Computed values

Compound  Symmetry  Theory  Bulk modulus B [GPa]
K2SO4  Pnma  optB88-vdW  36
NaCaB5O6(OH)6·5H2O  P-1  B3LYP  30